Calculated properties

| Crystal | Case | Method | Remark | Result |
|---|---|---|---|---|
| gaseous Ta(NMe2)5 | name: pentakis(dimethylamido)tantalum (PDMAT) | binary-encounter-Bethe (BEB) theory on G0W0 levels//ωB97X-D3(BJ) | not checked against measurements | electron-impact ionization rate coefficient (Maxwellian electrons, kT = 2 eV) 2.5e-15 m³/s; electron-impact ionization rate coefficient (Maxwellian electrons, kT = 3 eV) 1.5e-14 m³/s; electron-impact ionization rate coefficient (Maxwellian electrons, kT = 5 eV) 8.1e-14 m³/s; electron-impact ionization rate coefficient (Maxwellian electrons, kT = 10 eV) 3.8e-13 m³/s |
| bare monoclinic HfO2(-111) substrate | ordered monolayer of the phosphonic acid C7H9O3P (R-PO(OH)2 → RPO3H* + H*, R = benzyl, H* on a surface anion), 2.29 molecules per nm², 1 per cell | optB88-vdW on rev-vdW-DF2 geometries | not checked against measurements; protons moved, so the layer isn't quite the equation's product | reaction energy per molecule (from the uncoated surface and the gas, negative if favourable) -4.32 eV |